1. hexagonal LiZnSb (10-10), 15.5-Å-thick slab: PBE+D3(BJ) calculated direct band gap 0.637 eV
2. ZrGeO$_4$ (001) (I4$_1$/a, #88), 13.2-Å-thick slab: HSE06@PBE calculated direct band gap 5.962 eV
3. BiSbTe$_3$ (R3m, #160), 2D sheet, 1 ML: optB86b-vdW E$_{vac}$ − E$_{VBM}$ 5.3 eV
4. InGaZnO$_4$ (11-20) (R3m, #160), 8.3-Å-thick slab: PBE+D3(BJ) (remark: doubtful: it includes the strain energy of another functional's geometry) γ$_{surf}$ 1.3 J m-2
5. Sn$_2$GeSeTe$_2$ (P3m1, #156): LDA calculated band gap 0.2 eV
6. Si$_2$CN$_4$ (100) (Aea2, #41), 8.3-Å-thick slab: MACE-MPA-0 (machine-learned potential) γ$_{surf}$ 1.2 J m-2
7. GeBiSbTe4 (R3m, #160): rev-vdW-DF2 volume per atom 32 Å3/atom
8. Ti$_2$GeSi$_3$ (C2, #5): WC density of electronic states g(E) within roughly 0.2 eV on either side of the Fermi level 0.363 states/eV per atom
9. InGaTe5 (I-4), (100) surface, 11.9 Å film: HSE06@PBE E$_{vac}$ − E$_{VBM}$ 5.8 eV
10. Mg$_2$LaTe$_3$F (P-6m2, #187), neutral Mg vacancy, +1.6% biaxial strain in the (0001) plane of the ordered structure, 28-atom supercell, referenced to the pure elements: SevenNet-l3i5 (machine-learned potential) formation energy 2.2 eV
11. YAl$_2$N$_3$ (110) (Cmc2$_1$, #36), 10.0-Å-thick slab: HSE06 E$_{vac}$ − E$_{VBM}$ 4.4 eV
12. WMoS$_2$Se$_2$ (Cm, #8), 2D sheet, 3 ML: PET-OMAD-S+D3(BJ) (machine-learned potential) energy of cleavage 0.9 J m-2
13. MgO (110) (Fm-3m, #225), 6.0-Å-thick slab: PBE0@PBE electron affinity 2.1 eV [expt.: MgO (Fm-3m): electron affinity = 1 eV]
14. HfSnO4 (Cmmm), (100) surface, 10.2 Å film: HSE06@PBE electron affinity 5.7 eV
15. TiSiC$_2$ (10-10) (P6$_3$mc, #186), 5.6-Å-thick slab: PBEsol electron affinity 4.3 eV
16. Pb4S3O, sheet: LAK electron affinity 2.9 eV
17. SiSe$_2$ (P2$_1$/c, #14), Cl at the Se position (site 1 of 4), 3.12% Cl-doped: r²SCAN+D3(BJ) net spin magnetic moment per cell 1.001 μ_B, maximum spin magnetic moment on a single atom 0.255 μ_B
18. CSiO$_4$ (I4$_1$md, #109), P at the O position (1-fold site), sublattice concentration 1/16: r2SCAN net spin magnetic moment per cell 1 μ_B, maximum spin magnetic moment on a single atom 0.274 μ_B
19. quartz (SiO$_2$) (P3$_2$21, #154), (0001) surface plane, 7.3-Å-thick slab: HSE06@PBE E$_{vac}$ − E$_{VBM}$ 9.9 eV [expt.: SiO2 (amorphous): ionisation energy = 9.4 eV]
20. C54-TiSi$_2$ (010), 12.3-Å-thick slab: PBEsol vacuum work function 4.6 eV [expt.: TiSi2 (Fddd): work function = 3.95 eV]
21. rocksalt ZnO: MS2 calculated direct band gap 2.374 eV [expt.: ZnO (hexagonal, P63mc): band gap = 3.3 eV]
22. SiGe (P-3m1, #164): r2SCAN (remark: doubtful: it includes the strain energy of another functional's geometry) formation energy 0.0 eV atom⁻¹
23. BaGeF$_6$ (11-20) (R-3m, #166), 3.7-Å-thick slab: HSE06@PBE electron affinity 2.5 eV
24. gray antimony (Sb), (0001) surface plane, 14.7-Å-thick slab: PET-OMat-S (machine-learned potential) γ$_{surf}$ 0.2 J m-2